AM05 run on Ru2BaC2 in I4/mmm, no. 139 finished: lowest zone-centre optic mode frequency (negative when imaginary) = 74.32 cm-1
PET-OMat-S (machine-learned potential) run on Sc4PAs3 in Cmmm, no. 65, uniaxial [010] strain of -1.5% finished: lowest zone-centre optic mode frequency (negative when imaginary) = 112.5 cm-1
PET-MAD-S 1.6 (machine-learned potential) run on HgTlGaSnBr4 in Cm finished: lowest zone-centre optic mode frequency (negative when imaginary) = 17.36 cm-1
HSEsol run on ScZr4In in Cmmm finished: lowest zone-centre optic mode frequency (negative when imaginary) = 97.76 cm-1